Simulation summary

| Compound | Symmetry | Method | Cell volume per atom [Å³ per atom] |
|---|---|---|---|
| Ti2Ni3Pd3 | P3m1 | r²SCAN | 13.2 |
| MgMnSc4S8 | F-43m | r²SCAN | 21.4 |
| Mg2SnGe5Se12 | P312 | r²SCAN | 25.6 |
| FeGa(AsO4)2 | C2/m | r2SCAN+U | 11.4 |